First-principles data

barium monosilicide (BaSi), film with its surfaces parallel to the (100) planes, ~7 Å thick, outermost Ba replaced by La by GGA-PBEsol → average nearest-neighbor distance 2.797 angstrom, thickness between the outermost atoms 4.670 angstrom, substituent–host nearest-neighbor distance in the film 3.048 angstrom
TlGaSeTe (P-3m1), two-dimensional structure, 1L by PBE+D3(BJ) → average nearest-neighbor distance 2.661 angstrom, thickness between the outermost atoms 5.320 angstrom, unit cell dimension a 4.069 angstrom
Hg3SeTe2 (P3m1), (11-20) surface, 9.0 Å film by GGA-PBEsol → average nearest-neighbor distance 2.689 angstrom, z_max − z_min of the slab's atomic positions 7.519 angstrom, smallest interatomic separation 2.601 angstrom
RuCuAl4 (R-3m), (11-20) slab, 4.1 Å thick layer by GGA-PBEsol → average nearest-neighbor distance 2.440 angstrom, z_max − z_min of the slab's atomic positions 2.130 angstrom, smallest interatomic separation 2.402 angstrom
Ti2CSi (Pmn21), (100) slab, 7.5 Å thick layer by GGA-PBE → average nearest-neighbor distance 2.111 angstrom, z_max − z_min of the slab's atomic positions 5.976 angstrom, smallest interatomic separation 1.931 angstrom
ordered Sc0.25Al0.75N (Cm), (010) slab, 4.8 Å thick layer by GGA-PBE → average nearest-neighbor distance 1.863 angstrom, z_max − z_min of the slab's atomic positions 3.494 angstrom, smallest interatomic separation 1.807 angstrom
α-cristobalite silica, (100) slab, 5.0 Å thick layer by GGA-PBEsol → average nearest-neighbor distance 1.630 angstrom, z_max − z_min of the slab's atomic positions 2.119 angstrom, smallest interatomic separation 1.616 angstrom
wurtzite gallium phosphide, (10-10) slab, 6.6 Å thick layer by r²SCAN → average nearest-neighbor distance 2.294 angstrom, z_max − z_min of the slab's atomic positions 4.857 angstrom, smallest interatomic separation 2.254 angstrom
tin monoxide (SnO) (Pmn21), two-dimensional structure, 1L by rev-vdW-DF2 → average nearest-neighbor distance 2.144 angstrom, thickness between the outermost atoms 2.686 angstrom, unit cell dimension a 3.385 angstrom, cell length b 3.844 angstrom
ordered In0.5Al0.5Sb (P3m1), (11-20) slab, 8.9 Å thick layer by GGA-PBEsol → average nearest-neighbor distance 2.697 angstrom, z_max − z_min of the slab's atomic positions 7.523 angstrom, smallest interatomic separation 2.641 angstrom
ordered Cd0.75Zn0.25S0.5Se0.5 (Cm), (010) slab, 4.2 Å thick layer by GGA-PBE → average nearest-neighbor distance 2.416 angstrom, z_max − z_min of the slab's atomic positions 2.630 angstrom, smallest interatomic separation 2.259 angstrom
Ga2Al3P2As3 (Imm2), (100) surface, 5.9 Å film by GGA-PBEsol → average nearest-neighbor distance 2.398 angstrom, z_max − z_min of the slab's atomic positions 4.507 angstrom, smallest interatomic separation 2.343 angstrom